DFT results

## monoclinic Ru₂Co₃Ni (#6)
GGA-PBEsol results
calculated bandgap energy: 0.0 eV

## tetragonal FeCo₂Ir₂ZnGa₂ (#99)
r²SCAN results
formation energy per atom: -0.3 eV/atom

## trigonal Ga₂Sb₄N₃P₃ (#156)
vdW-DF results
DOS within ~0.4 eV of EF: 0.398 states/eV per atom

## rhombohedral Pd₂S₃ (#148)
PET-OMAD-S (machine-learned potential) results
B0: 68 GPa